First-principles data

compound & symmetry & system & method & theoretical minimum direct band gap [eV] \\
\hline
ScInTe$_{3}$ & - & 2D form & HSE06 & 1.122 \\
cubic Ba$_{2}$ZrTiO$_{6}$ & Fm$\bar{3}$m & - & rSCAN & 2.791 \\
hexagonal KSr$_{2}$AsI$_{2}$ & P$\bar{6}$m2 & - & PBE+D3(BJ) & 1.208 \\
InGaAl2O6 & R3 & +1% uniaxial strain along [0001] & HSE06@PBE & 5.121 \\